Computed values

As5Te7I (Cm)
functional: r2SCAN+rVV10
average QTAIM charge of As: 0.18 e
average QTAIM charge of Te: -0.10 e
average QTAIM charge of I: -0.20 e